First-principles data

Calculations on an added iridium atom in densified amorphous SiO2 (in charge state 0, mean value across supercells) with DFT-r2SCAN (remark: the glass is a bond-switching model) yield an Ir Bader charge, transition-state configuration of migration of -0.07 e, a total spin magnetic moment at the top of the migration barrier of 1 Bohr magnetons, a nearest-neighbour distance of Ir at the migration saddle point of 2.06 angstrom and a saddle-point strain energy of the amorphous network during migration of 3.68 eV.